DFT results

| Compound | Symmetry | Method | Result |
|---|---|---|---|
| B3Ca4HoO10 | Cm | r²SCAN shifted to the HSE06 gap | refractive index at 19° from [001] at a wavelength of 589 nm 1.71; b-axis refractive index at 589 nm 1.73; index of refraction at 589 nm along a principal axis tilted 30° from a 1.74 |
| sodium plutonium chloride (NaPuCl6) | P-31m | r²SCAN+rVV10 shifted to the HSE06 gap | n(E ⊥ c) at 589 nm 2.01; refractive index n_c at 589 nm 2.20 |
| potassium sodium cerium fluoride (KNaCeF6) | P-3 | r²SCAN shifted to the HSE06 gap | n(E ⊥ c) at 589 nm 1.60; refractive index n_c at 589 nm 1.64 |
| C10H16Br2N2O2S | P-1 | r²SCAN+rVV10 shifted to the HSE06 gap | 589 nm refractive index along an indicatrix axis inclined at 40° to b 1.74; index of refraction at 589 nm along a principal axis tilted 35° from a 1.75; refractive index at 3° from [001] at a wavelength of 589 nm 1.85 |
| Tl2HgUCl6 | P1 | r²SCAN+U shifted to the HSE06 gap | index of refraction at 589 nm along a principal axis tilted 21° from a 1.82; 589 nm refractive index along an indicatrix axis inclined at 10° to b 1.84; 589 nm index of refraction with vibration direction nearly normal to (001) 1.87 |
| C15H16FeO2 | P21 | r²SCAN+rVV10 shifted to the HSE06 gap | index of refraction at 589 nm along a principal axis tilted 14° from a 1.69; b-axis refractive index at 589 nm 1.75; refractive index at 23° from [001] at a wavelength of 589 nm 1.77 |
| LaMnOSb | P4/nmm | r²SCAN shifted to the HSE06 gap | n(E ⊥ c) at 589 nm 3.62; refractive index n_c at 589 nm 3.58 |
| Fr2HgCl4 | I4/mmm | r²SCAN+rVV10 shifted to the HSE06 gap | n(E ⊥ c) at 589 nm 1.87; refractive index n_c at 589 nm 1.86 |
| rubidium radium bismuth oxide (RbRa2BiO5) | Immm | r²SCAN shifted to the HSE06 gap | real part of the refractive index for E ∥ a at 589 nm 2.05; b-axis refractive index at 589 nm 2.06; refractive index n_c at 589 nm 2.13 |
| Ba-Ca-Bi compound Ba2Ca2Bi3 | C2/m | r²SCAN+rVV10 shifted to the HSE06 gap | b-axis refractive index at 589 nm 3.70; refractive index at 58° from [001] at a wavelength of 589 nm 3.86; index of refraction at 589 nm along a principal axis tilted 20° from a 3.97 |
| C16H14F2N2O2 | P-1 | r²SCAN+rVV10 shifted to the HSE06 gap | 589 nm refractive index along an indicatrix axis inclined at 30° to b 1.69; index of refraction at 589 nm along a principal axis tilted 26° from a 1.72; refractive index at 30° from [001] at a wavelength of 589 nm 1.94 |
| actinium zinc titanium oxide (Ac2ZnTiO6) | P4mm | r²SCAN shifted to the HSE06 gap | n(E ⊥ c) at 589 nm 2.20; refractive index n_c at 589 nm 2.13 |